[DFT-r2SCAN] O₂ interstitial in amorphous In-Ga oxide with a cation ratio of In:Ga = 2:1 (remark: a learned potential made the glass; not checked against measurements, and a related check on crystals missed): (0/-2) transition level SD over void-adjacent sites = 0.33 eV, (0/-1) transition level SD over void-adjacent sites = 0.41 eV, (-1/-2) transition level SD over void-adjacent sites = 0.41 eV